Simulation summary

With DFT (PBEsol), we obtain for a sheet of ZnPSeS2 a conduction band minimum below the vacuum level of 3.86 eV.